Task: estimate the DFT (r2SCAN) result for RbCd2Tl2 (space group I4/mmm).
Answer: volume 32 Å³/atom

Task: estimate the r²SCAN+rVV10 result for ZrGe3Se3S2 (space group P3m1).
Answer: volume 24 Å³/atom

Q: What does r²SCAN+U give for MnFe(PO4)2 (space group Pmc2_1)?
A: The volume is 11 Å³/atom.

Q: What does DFT (r2SCAN) give for Lu4B3C4 (space group C2/m)?
A: The volume is 13 Å³/atom.

Q: What does r²SCAN+U give for CaMn3V4O12 (space group C2/m)?
A: The volume is 10 Å³/atom.

Q: What does rev-vdW-DF2 give for SnP2Se6 (space group R3)?
A: The volume is 26 Å³/atom.

Q: What does DFT (r2SCAN) give for Pb(SeO3)2 (space group P2_1/c)?
A: The volume is 16 Å³/atom.

Q: What does DFT (r2SCAN) give for YCu3Al4O12 (space group P-1)?
A: The volume is 9 Å³/atom.

Task: estimate the r²SCAN+U result for CrVMoO6 (space group P4_2nm).
Answer: volume 10 Å³/atom

Q: What does r²SCAN+rVV10 give for Mg3GeSe4 (space group I4/mmm)?
A: The volume is 21 Å³/atom.

Task: estimate the DFT (r2SCAN) result for Lu7Pt10 (space group Cmce) (without spin polarization).
Answer: volume 19 Å³/atom

Task: estimate the DFT (r2SCAN) result for Na5RhSb2 (space group Ibam).
Answer: volume 24 Å³/atom